Calculated properties

1. PbSbS2Br in C2/m, (100) surface, 13.7 Å slab: PBE0@PBE theoretical bandgap 2.39 eV
2. Nb4C2PS in P-6m2, (11-20) surface, 5.0 Å slab: r²SCAN theoretical bandgap 0.00 eV
3. gamma′-Cu3Al, (100) surface, 6.4 Å slab: PBEsol+D3(BJ) theoretical bandgap 0.00 eV
4. Fe2GaN3 in Imm2, (010) surface, 14.2 Å slab: PBE (remark: doubtful) theoretical bandgap 0.00 eV